Simulation summary

Formula	Symmetry	Case	expt.	Method	Remark	Result
NiSe	P4/nmm	free-standing 2D crystal, 4-layer-thick film	-	PBE+D3(BJ)	-	density of states within about 0.2 eV of the Fermi level 1.160 states/eV per atom
Co	Fm-3m	(110) surface plane, 8.7 Å thick film	-	PBEsol	-	density of states within about 0.2 eV of the Fermi level 1.159 states/eV per atom; spin polarisation near the Fermi level -72.73 %; largest spin moment on one atom 1.879 μB
ReCoP	Pnma	(010) surface, 5.6 Å film	-	PW91	-	density of states within about 0.2 eV of the Fermi level 1.075 states/eV per atom
TiTaNbC3	I4mm	(110) surface plane, 8.9 Å thick film	-	r2SCAN+rVV10	-	density of states within about 0.2 eV of the Fermi level 0.244 states/eV per atom
TiGeSi	F222	(110) surface, 6.3 Å film	-	LDA	-	density of states within about 0.2 eV of the Fermi level 0.472 states/eV per atom
TiNb2MoN4	P-6m2	(11-20) surface plane, 5.8 Å thick film	-	r2SCAN	-	density of states within about 0.2 eV of the Fermi level 0.622 states/eV per atom
Pt3In2	P63/mmc	(0001) surface, 20.6 Å film	-	PBE	doubtful	density of states within about 0.2 eV of the Fermi level 0.320 states/eV per atom
TiSi	Cmmm	(010) surface, 8.3 Å film	-	PW91	-	density of states within about 0.2 eV of the Fermi level 0.846 states/eV per atom
MnFe	P4/mmm	(110) surface, 5.1 Å film	-	PBE	doubtful	density of states within about 0.2 eV of the Fermi level 2.376 states/eV per atom
SrN2	I4/mmm	-	-	PBEsol	-	density of states within about 0.2 eV of the Fermi level 0.514 states/eV per atom; mean Fermi velocity 5.043 10⁵ m/s
SrFe2As2	I4/mmm	-	-	r2SCAN	doubtful	density of states within about 0.2 eV of the Fermi level 0.608 states/eV per atom
GdPt3	Pm-3m	-	-	PBEsol	-	density of states within about 0.2 eV of the Fermi level 0.668 states/eV per atom; mean Fermi velocity 4.160 10⁵ m/s; spin polarisation near the Fermi level -2.77 %; largest spin moment on one atom 6.916 μB
ZrPtGe2	Pmn2_1	(100) surface plane, 4.1 Å thick film	-	PW91	-	density of states within about 0.2 eV of the Fermi level 0.512 states/eV per atom
CuSnO2	P4mm	sheet, 2 layers	-	rev-vdW-DF2	doubtful	density of states within about 0.2 eV of the Fermi level 0.289 states/eV per atom
Nb	Im-3m	-	-	r2SCAN	-	density of states within about 0.2 eV of the Fermi level 1.465 states/eV per atom; mean Fermi velocity 5.802 10⁵ m/s
CoPd	R-3m	-	CoPd (phase not stated): ordered moment = 2 μB (for Co, neutron diffraction)	LDA	-	density of states within about 0.2 eV of the Fermi level 1.197 states/eV per atom; mean Fermi velocity 3.310 10⁵ m/s; spin polarisation near the Fermi level -76.18 %; largest spin moment on one atom 1.872 μB
CoNi2Al3	P-3m1	(10-10) surface plane, 3.5 Å thick film	-	PBEsol	-	density of states within about 0.2 eV of the Fermi level 0.601 states/eV per atom
L12 Fe3Pd	Pm-3m	(111) surface plane, 6.5 Å thick film	-	PBE	-	density of states within about 0.2 eV of the Fermi level 1.367 states/eV per atom; spin polarisation near the Fermi level -68.36 %
W2MoN3	P-6m2	-	-	PBE	-	density of states within about 0.2 eV of the Fermi level 0.546 states/eV per atom
Co2B	I4/mcm	(101) surface plane, 6.4 Å thick film	-	LDA	-	density of states within about 0.2 eV of the Fermi level 1.297 states/eV per atom; spin polarisation near the Fermi level -57.86 %; largest spin moment on one atom 1.178 μB
TiO	P-62m	-	-	LDA	doubtful	density of states within about 0.2 eV of the Fermi level 0.155 states/eV per atom
MoGeSi	I4mm	(110) surface plane, 4.6 Å thick film	-	PBEsol+SOC	-	density of states within about 0.2 eV of the Fermi level 0.776 states/eV per atom
Ti2CSi	Pmn2_1	-	-	PBE	-	density of states within about 0.2 eV of the Fermi level 0.393 states/eV per atom
PtPdNi2Si2	P3m1	(11-20) surface plane, 3.9 Å thick film	-	LDA	-	density of states within about 0.2 eV of the Fermi level 0.679 states/eV per atom